Simulation summary

| formula | space group | case | theory | result |
|---|---|---|---|---|
| 1T-HfS₂ | - | Gd dopant on a Hf site (Gd(Hf)), on 1 of 9 sublattice sites | HSE06+D3(BJ) | substitution energy 1.09 eV |
| orthorhombic CaSeO₄ | Cmce, orthorhombic | - | DD-r2SCANH | computed widest gap near the Fermi level 8.245 eV; computed gap between filled and empty levels 8.245 eV |
| tetragonal BaCaTe₄ | P4/nbm, tetragonal | (100) surface, 10.3 Å thick | GGA-PBEsol | ionization potential 4.58 eV |
| monoclinic CaV₂O₆ | C2/m, monoclinic | Ge dopant on an O site (Ge(O)) (site 3 of 3), on 1 of 18 sublattice sites | GGA-PBEsol | net spin moment of the cell 3.999 μB |